crystal, space group, case, theory, result
CuAg2Co, No. 99, -, PBEsol, formation energy 0.2 eV per atom
ZnMg3O4, No. 221, "point defect V_O (q = 0) (next to 4 Mg and 2 Zn), 32-atom supercell, referenced to the pure elements", MACE-MPA-0 (machine-learned potential), formation energy 6.1 eV